Computed values

Formula; Space group; Case; Functional; Remark; top zone-centre optical mode [cm^-1]
D022 Pd3V; I4/mmm, tetragonal; +1% biaxial strain in the (001) plane; MEAM (force field); without LO-TO splitting; 271